Simulation summary

## Li2ZnBr4 [I-4]
HSE results
highest zone-centre vibration of the computed cell: 320.4 cm⁻¹

## In2GaAlAs3P [Cm]
MACE-MPA-0+D3(BJ) (machine-learned potential) results
highest zone-centre vibration of the computed cell: 345.7 cm⁻¹
energy of mixing from In2GaAlAs4 and In2GaAlP4 in the Cm structure: -1.604 meV/atom

## NiCN2 [R-3m], (0001) in-plane biaxial strain of -4.5%
GGA-PBEsol results
highest zone-centre vibration of the computed cell: 1966 cm⁻¹
largest spin moment on one atom: 1.047 μB
energy relative to the unstrained cell: 23.86 meV/atom
mean in-plane stress, positive in tension: -9.569 GPa

## RbKCu2O2 [Amm2]
MACE-MPA-0 (machine-learned potential) results
highest zone-centre vibration of the computed cell: 593.8 cm⁻¹
energy of mixing from KCuO and RbCuO in the Cmcm structure: 5.356 meV/atom

## In2TeS [P1]
SevenNet-l3i5+D3(BJ) (machine-learned potential) results
highest zone-centre vibration of the computed cell: 245.3 cm⁻¹

## Ta2W2Ti [P-1]
PET-OMat-S (machine-learned potential) results
highest zone-centre vibration of the computed cell: 230.4 cm⁻¹

## Rb2K3AgO2Te [Pmm2]
r²SCAN results
highest zone-centre vibration of the computed cell: 535.1 cm⁻¹
energy of mixing from Rb5AgO2Te and K5AgO2Te in the P4/mmm structure: 4.048 meV/atom

## MgYIn2O [P4/mmm]
MACE-MPA-0 (machine-learned potential) results
highest zone-centre vibration of the computed cell: 580.5 cm⁻¹

## Ga3BN4 [P6_3mc]
r²SCAN results
highest zone-centre vibration of the computed cell: 870.9 cm⁻¹
energy of mixing from GaN and BN in the P63mc structure: 151.7 meV/atom

## BaSrIrNiO6 [F-43m]
HSE results
highest zone-centre vibration of the computed cell: 788.6 cm⁻¹
largest spin moment on one atom: 1.793 μB

## MnPtF6 [R-3], +3% uniaxial strain along [11-20], other dimensions held
PET-OMat-S (machine-learned potential) results
highest zone-centre vibration of the computed cell: 605.1 cm⁻¹
energy relative to the unstrained cell: 1.778 meV/atom
uniaxial stress, positive in tension: 1.232 GPa

## Na2LiWO3F3 [R3]
r²SCAN+D3(BJ) results
highest zone-centre vibration of the computed cell: 948.2 cm⁻¹